{"compound": "BeCd2SeTe2", "space_group": "I-4m2", "method": "r2SCAN meta-GGA", "direction-averaged hole mass m_h (harmonic mean) [m_e]": 0.270}